## CuPdO$_2$ (Pmna)
r2SCAN+U results
formation energy from the elements: -0.8 eV per atom

## Rb$_3$KBa$_4$Ti$_4$Nb$_4$O$_{24}$ (R3m)
r2SCAN results
net magnetization: 0.0 μB/atom

## NaLiMgSiS$_4$ (Pc)
HSE06 results
computed smallest valence-to-conduction band separation at the same k-point: 4.70 eV

## Mg$_2$AlTaN$_4$ (Pmn2$_1$)
r2SCAN results
net magnetization: 0.0 μB/atom

## CuSi$_2$BP$_4$ (I$\bar{4}$2m)
HSE06+D3, of the electrons alone, at long wavelengths results
birefringence δ: 0.054
RI: 3.231

## SiP (silicon phosphide) (R3m)
HSE06 results
electron complexity factor (HSE06): 7.4
HSE06 conduction-band effective mass in the light-mass direction: 0.24 mₑ
largest principal electron effective mass (HSE06): 0.85 mₑ
min[E$_{CB2}$(k) − E$_{CB1}$(k)] for k near the CBM (HSE06): 0.83 eV
assured n-type complexity factor calculated with the HSE06 hybrid functional: 7.4
assured DOS mass m$_d$* for electrons from HSE06: 1.21 mₑ

## InHfTaO6 (P42nm)
r2SCAN results
formation energy from the elements: -3.0 eV per atom

## YMoB4 (Pbam)
r2SCAN+rVV10 results
volumetric mass density: 5.99 g/cm^3
ΔE vs. competing phases: -42 meV/atom
E$_{coh}$: 6.61 eV per atom